DFT results

When B-O bond cleavage in B(OH)$_{2}$-OSi(OH)$_{3}$ (a borosilicate glass cluster model) by HF with H$_{3}$O⁺ in aqueous solution (associative mechanism, 3 additional explicit waters, preformed etchant complex at 1 mol/L) is calculated with r2SCAN-D4/SMD//B3LYP-D4 (remark: this method missed its lab check), the Gibbs energy barrier at 25 °C (largest rise from the reactants or any minimum reached first) is 43.2 kJ/mol and the log10 of the Eyring rate per bond in s⁻¹ (25 °C, 1 mol/L of preassociated etchant) is 5.2.
When an O atom (neighbours Ga at 1.87 Å (which has 4 O), Zn at 1.89 Å (4 O), In at 2.12 Å (5 O)) in low-density a-InGaZnO$_{4}$ (ρ = 5.24 g/cm³) (defect-free, melt-quenched sample 1, broadened by 1 eV, energy scale aligned to the experimental peak of ZnO) is calculated with LAK with a full core hole on r2SCAN geometries (remark: such values missed their lab check; a learned potential made the glass), the onset of the O K-edge absorption (where the cross-section reaches 0.25 Mb) is 531.64 eV, the centroid of the O K-edge absorption (over 528 to 548 eV) is 538.56 eV, the peak energy of the O K-edge absorption (1st of 2 peaks) is 533.5 eV and the peak energy of the O K-edge absorption (2nd of 2 peaks) is 538.6 eV.